Computed values

SrMn2Si2 [Fmmm] | HSE03 | calculated E_g: 0.00 eV
Au6Si [P4/mmm], neutral gold vacancy (V_Au) (site 2 of 3), 28-atom cell, Si-rich | MACE-MPA-0 (machine-learned potential) | defect formation enthalpy ΔH_f: 0.34 eV
Zr2FePt9 [P4/mmm], neutral Pt vacancy (site 3 of 4), 24-atom cell | DFT (PBEsol) (remark: not the ground state) | electronic density of states near the Fermi level (within about 0.4 eV): 0.639 states/eV per atom | degree of spin polarisation around E_F: -27.39 % | net spin magnetization integrated over the cell: 9.701 μ_B | highest spin moment of any atom: 3.442 μ_B
Zr5Fe4Rh(101) [P4/mmm], 6.2 Å film | PBEsol+DMFT | calculated E_g: 0.00 eV
Hf2Pt2AlSb [Fdd2], neutral Sb-on-Al antisite, 24-atom cell, from the pure elements | DFT (PBEsol) | defect formation enthalpy ΔH_f: 1.81 eV
Mg3TiNi4(110) [P4/mmm], 10.5 Å film | AM05 | electronic density of states near the Fermi level (within about 0.2 eV): 0.682 states/eV per atom
FrZnBi [P-6m2] | PET-MAD-S 1.6 (machine-learned potential) | Voigt–Reuss–Hill shear modulus: 12.68 GPa | Young's modulus E in the Hill approximation: 31.79 GPa | elastic stiffness coefficient c11: 49.45 GPa | elastic stiffness coefficient c12: 15.07 GPa | elastic stiffness coefficient c13: 8.80 GPa | elastic stiffness coefficient c33: 34.17 GPa
YScPt2 [Fm-3m], (110) surface, 7.1 Å film | optB88-vdW (remark: doubtful: it includes the strain energy of another functional's geometry) | surface formation energy: 1.28 J m⁻²